Computed values

* AlNi (P213): PET-OMAD-S (machine-learned potential) lowest q = 0 optical phonon frequency ν_opt (minus sign if imaginary) 159.9 cm-1
* AlScBi2O6 (P4/mmm): MACE-MPA-0 (machine-learned potential) ΔHf -2.2 eV atom⁻¹
* Al4CuAg (P4/mmm): PET-OMAD-S (machine-learned potential) lowest q = 0 optical phonon frequency ν_opt (minus sign if imaginary) 65.23 cm-1
* In8AgCuMn2 (P422): GGA-PBE mean atomic volume 21 Å^3/atom
* VWS3Se (P3m1): PBE+D3(BJ) density of states within about 0.2 eV of the Fermi energy 0.361 states/eV per atom, electron spin polarization in an energy window around EF -42.99 %, largest local magnetic moment (spin contribution) 0.602 Bohr magnetons
* ErS2 (P4/nmm): LDA (VWN) largest local magnetic moment (spin contribution) 2.627 Bohr magnetons
* WNbSi4 (P21/m), biaxially strained by -1.2% in the (001) plane: GGA-PBE density of states within about 0.4 eV of the Fermi energy 0.250 states/eV per atom
* NiPdGe2 (P21/m), -1.5% uniaxial strain parallel to [010]: PET-OMat-S (machine-learned potential) mean atomic volume 15 Å^3/atom
* HfGeO4 (Cmmm), biaxially strained by -1.6% in the (010) plane: MACE-MPA-0 (machine-learned potential) ΔE vs. the undeformed cell 10.75 meV/atom, mean in-plane normal stress in the tension-positive convention -9.964 GPa
* Lu2MgO4 (I4/mmm), P = 1.5 GPa: LDA lowest q = 0 optical phonon frequency ν_opt (minus sign if imaginary) -146.7 cm-1
* AgAu2Sn (Pmm2), +3.6% uniaxial strain along [010], other dimensions held: PET-OMat-S (machine-learned potential) ΔE vs. the undeformed cell 8.097 meV/atom, applied uniaxial stress (σ > 0 for tension) 3.059 GPa
* GeSi5 (Cm): r²SCAN unit-cell edge length a 10.79 angstrom, length of lattice vector b 3.855 angstrom, cell parameter along the c axis 12.72 angstrom, mass per unit volume 2.677 g cm⁻³, nearest-neighbor distance averaged over all atoms 2.352 angstrom, β (conventional cell) 90.62 deg